Simulation summary

We ran r²SCAN+rVV10 on a surface O atom (bonded to 3 Hf, and to Zr of the adsorbate; 1.2 Å below the adsorbate-free surface's top heavy atom) beside reacted ZrCl4 (split into Cl3Zr (on Hf and O) and Cl (on Hf)) on hydroxylated monoclinic HfO2(-111), with 2.3 terminal OH and 2.3 bridging OH per nm² (coverage 0.76 per nm²) (remark: other products may be lower) and found that its shortest bond length O-Hf is 2.16 Å, its longest bond length O-Hf is 2.43 Å and its bond length O-Zr (to the adsorbate) is 2.24 Å. We ran ωB97X-D3(BJ) on the YCl$_3$ + SiH$_4$ → Y(SiH$_3$)Cl$_2$ + HCl silylation transition state in the gas phase (singlet reaction channel) and found that its magnitude of the imaginary frequency is 407 cm-1 and its total Hirshfeld charge on the first reactant's atoms is 0.08 e. When gaseous HfF2 (name: hafnium difluoride) is calculated with r²SCAN-D4//ωB97X-D3(BJ) (remark: not checked against measurements), the anion vertical detachment energy is 1.14 eV. We ran r²SCAN+rVV10 on a substrate-free film with 6 layers of cations cut parallel to (100) from a theta-phase Al$_2$O$_3$ crystal (C2/m) (indices based on a 11.8 × 2.9 × 5.6 Å unit cell, -2% in-plane biaxial strain, no adsorbates) (remark: not checked against measurements) and found that its mean cation Bader charge in cation layer 1 (counted from the surface, mean of both faces) is 2.49 e, its mean cation Bader charge in cation layer 2 (counted from the surface, mean of both faces) is 2.50 e and its mean cation Bader charge in cation layer 3 (counted from the surface, mean of both faces) is 2.50 e. When the gas-phase ligand exchange MoCl4 + AlI3 → MoCl3I + AlClI2 is calculated with collision theory for hard spheres 5 Å across (remark: not checked against measurements; no saddle was found, and the real rate may be far lower), the log10 of an upper bound on the rate constant in cm³ molecule⁻¹ s⁻¹ (100 °C, high-pressure limit) is -9.7, the log10 of an upper bound on the rate constant in cm³ molecule⁻¹ s⁻¹ (200 °C, high-pressure limit) is -9.7, the log10 of an upper bound on the rate constant in cm³ molecule⁻¹ s⁻¹ (300 °C, high-pressure limit) is -9.7 and the log10 of an upper bound on the rate constant in cm³ molecule⁻¹ s⁻¹ (400 °C, high-pressure limit) is -9.6. When gas-phase ZrF$_3$Cl fragmenting into ZrF$_2$Cl and atomic fluorine is calculated with CCSD(T)//ωB97X-D3(BJ) (remark: not checked against measurements), the bond dissociation energy at 0 K is 6.67 eV. We ran RPBE on cobalt incorporated on the scandium sublattice in L12 Al$_3$Sc (remark: not checked against measurements) and found that its lowest principal value of the elastic dipole (positive if it expands the crystal) is -5.2 eV, its middle principal value of the elastic dipole (positive if it expands the crystal) is -5.2 eV and its highest principal value of the elastic dipole (positive if it expands the crystal) is 0.6 eV. We ran hybrid DFT (HSE06) on a vacancy of O in HfSiO4 (space group I41/amd) (charge -1, spin 1/2, about Cs symmetry, nucleus: Si with 4 O at 1.59 to 1.64 Å, 3.16 Å from the atom with the most spin) (remark: this charge is never the stable one; the isotropic part lacks core polarization) and found that its isotropic ²⁹Si hyperfine coupling a is -25.6 MHz and its axial ²⁹Si hyperfine coupling b (A∥ = a + 2b) is -1.81 MHz. When the aqueous cleavage of the Si-N bond of SiH3-NHSiH3 (a cluster model of hydrogen-rich nitride or polysilazane) by H3PO4 (3 further explicit waters, etchant at 1 mol/L, direct path with no adduct) is calculated with ωB97M-V/C-PCM//B3LYP-D4 (remark: this method missed its lab check), the Gibbs energy of the reactant complex relative to the separated reactants (25 °C) is 28.1 kJ/mol, the Gibbs energy of the transition state relative to the separated reactants (Si-O forms and Si-N breaks, 25 °C) is 55.3 kJ/mol and the Gibbs energy of the product complex relative to the separated reactants (25 °C) is -24.1 kJ/mol. When indium incorporated on the zirconium sublattice in HfZrO$_4$ (space group Cmmm, orthorhombic) is calculated with hybrid DFT (HSE06) (remark: a lower state may be missing; a charge may not be stable; the host's gap may be too narrow; not checked against measurements), the transition level above valence band (0/-1) is 0.39 eV and the transition level below conduction band (0/-1) is 4.93 eV. We ran DFT (r2SCAN) on Cu substituting for Ni at the coincidence interface of NiAl(110) with O-terminated α-quartz SiO2(0001) (substituting on the most open Ni site, one solute atom per 1.74 nm², matched at 15:8 surface cells, rotated by 30°, SiO2 strained by 2.9% and 0.8%) (remark: not checked against measurements; an idealized interface, with no sites tried inside the SiO2; the partner has distorted) and found that its segregation energy from a substitutional site in bulk NiAl (negative if bound) is -0.46 eV. When gaseous HfMe4 (name: tetramethylhafnium) is calculated with binary-encounter-Bethe (BEB) theory on Hartree-Fock orbitals with an ωB97M-V threshold (remark: not checked against measurements; Hartree-Fock's electronic state may differ from DFT's), the total electron-impact ionization cross section at 10 eV is 0.201 Å², the total electron-impact ionization cross section at 12 eV is 1.14 Å², the total electron-impact ionization cross section at 15 eV is 2.94 Å², the total electron-impact ionization cross section at 20 eV is 7.23 Å², the total electron-impact ionization cross section at 30 eV is 12.7 Å² and the total electron-impact ionization cross section at 50 eV is 16.7 Å². We ran r²SCAN+rVV10//rev-vdW-DF2 on Ru(C$_2$H$_4$)Cl$_3$/Ru(0001) (remark: the same calculation in rev-vdW-DF2 missed its lab check; some starts fell apart, so it may be short-lived) and found that its formation energy (against Ru(s), CH4(g), HCl(g) and H2(g)) is -2.43 eV. We ran a collision-limit estimate on PBE0-D3(BJ) on the gas-phase reaction SiCl(OH)3 → SiCl(OH)2 + OH (remark: not checked against measurements) and found that its log10 of an upper bound on the high-pressure rate constant in s⁻¹ (200 °C) is -40.8, its log10 of an upper bound on the high-pressure rate constant in s⁻¹ (300 °C) is -30.5 and its log10 of an upper bound on the high-pressure rate constant in s⁻¹ (400 °C) is -23.2. We ran r²SCAN+rVV10 on the reaction SiCl2(g) + Cl* → SiCl3* (insertion in a surface bond) at a surface Si atom on Cl-covered Si0.5Ge0.5(001)-2×1, strained to the lattice of Si (−2.0%) (2.36 nm² cell) (remark: not checked against measurements; one random arrangement of the alloy) and found that its adsorption energy before reaction (negative if bound) is -0.31 eV and its reaction energy (from the separated reactants to the product) is -1.70 eV. When the gas-phase reaction HN(CH3)2 + SiF(OSiH3)3 → HF + Si(OSiH3)3(N(CH3)2) (second reactant: a molecular model of a fluoride; surface modeled: silica) is calculated with ωB97X-D3(BJ), the H-F distance (new bond in the first product) is 0.93 Å, the H-F Mayer bond order (new bond in the first product) is 0.97, the Si-N distance (new bond in the second product) is 1.69 Å, the Si-N Mayer bond order (new bond in the second product) is 1.21 and the Hirshfeld charge on the Si at the reaction site in the second product is 0.57 e.